DFT results

Q: What does r²SCAN on HSE06 geometries give for a Hf–O defect pair (Hf_Al–O_N) in wurtzite AlN [P6_3mc, hexagonal] (charge +1, spin 1/2, about C1 symmetry, nucleus: N with 4 Al at 1.88 to 1.89 Å, 3.55 Å from the atom with the most spin)?
A: The ¹⁴N nuclear quadrupole coupling constant is 0.22 MHz and the net spin within the atom's Voronoi cell is 0.063 electrons.

Task: estimate the HSE06 result for Os on the Si site in β-Si3N4 [P6_3/m, hexagonal] (charge +2, spin 1, about Cs symmetry, nucleus: N with 2 Si at 1.76 to 1.79 Å and 1 Os at 1.86 Å, 1.86 Å from the atom with the most spin, mean of 2 alike) (remark: the ground state is unsure; the sign means little, as η is near 1).
Answer: ¹⁴N nuclear quadrupole coupling constant -1.72 MHz and EFG asymmetry parameter η 0.92

Q: What does r²SCAN on HSE06 geometries give for a N–H defect pair (N_B–H_i) in h-BN [P6_3/mmc, hexagonal] (at the measured lattice, charge -2, spin 1/2, about C1 symmetry, nucleus: N with 1 N at 1.35 Å and 2 B at 1.50 to 1.56 Å, part of the defect and with the most spin)?
A: The ¹⁴N nuclear quadrupole coupling constant is 3.83 MHz and the net spin within the atom's Voronoi cell is 0.504 electrons.